Computed values

hydroxyl-covered monoclinic HfO2(001) with a bridging OH density of 7.6 × 10¹⁴ cm⁻², Hf atom (bonded to 4 Cl, and to 3 O of the surface) of intact adsorbed HfCl4, θ = 0.95 nm⁻² by r2SCAN ΔSCF on r2SCAN+rVV10 geometries (remark: its lab check passed, but had no case like this; partly dissociated, with a bond stretched by over 18%; less sure for a transition metal in a compound) → core-level Hf 4f7/2 binding-energy shift (relative to the substrate's own line) 0.58 eV, initial-state part of the Hf 4f7/2 shift (relative to the substrate's own line) 0.49 eV, final-state (screening) part of the Hf 4f7/2 shift (relative to the substrate's own line) 0.09 eV
low-cristobalite SiO2 (101) facet terminated by single silanols at 4.9/nm², Hf atom (in C8H21HfN2S; bonded to 2 N and S, and to 2 O of the surface) of the adsorbed product of the step O-Hf(NEt2)3* + H2S → O-Hf(NEt2)2(SH)* + HNEt2 (earlier: Hf(NEt2)4 binds at O-H and loses NEt2 as HNEt2), θ = 0.61 nm⁻² by r2SCAN ΔSCF on r2SCAN+rVV10 geometries (remark: not checked against measurements; the product may have lower forms; less sure for a transition metal in a compound) → core-level Hf 4f7/2 binding-energy shift (relative to Hf bonded to 4 N in gaseous Hf(NEt2)4) 0.93 eV, initial-state part of the Hf 4f7/2 shift (relative to Hf bonded to 4 N in gaseous Hf(NEt2)4) 1.33 eV, final-state (screening) part of the Hf 4f7/2 shift (relative to Hf bonded to 4 N in gaseous Hf(NEt2)4) -0.40 eV
bare C54-TiSi2(001), Hf atom (bonded to 4 N, and to 2 Si of the surface) of intact adsorbed Hf(NEtMe)4, coverage 0.64 per nm² by r2SCAN ΔSCF on r2SCAN+rVV10 geometries (remark: not checked against measurements; the thin slab distorts; the surface is metastable, as it has a lower form; less sure for a transition metal in a compound) → core-level Hf 4f7/2 binding-energy shift (relative to Hf bonded to 4 N in gaseous Hf(NEtMe)4, after adding the adsorbate-free surface's work function) -0.69 eV, initial-state part of the Hf 4f7/2 shift (relative to Hf bonded to 4 N in gaseous Hf(NEtMe)4, after adding the adsorbate-free surface's work function) 1.61 eV, final-state (screening) part of the Hf 4f7/2 shift (relative to Hf bonded to 4 N in gaseous Hf(NEtMe)4, after adding the adsorbate-free surface's work function) -2.30 eV
fluorinated α-phase Al2O3(1-102) with terminal F at 8.2 nm⁻² and bridging F at 8.2 nm⁻², Hf atom (in Cl3Hf; bonded to 3 Cl, and to 2 F of the surface) of reacted HfCl4 (split into Cl3Hf (on F) and Cl (on Al)), θ = 0.82 nm⁻² by PBEsol ΔSCF on r2SCAN+rVV10 geometries (remark: not checked against measurements; the surface is metastable, as it has a lower form; other products may be lower; less sure for a transition metal in a compound) → core-level Hf 4f7/2 binding-energy shift (relative to Hf bonded to 4 Cl in gaseous HfCl4) 1.87 eV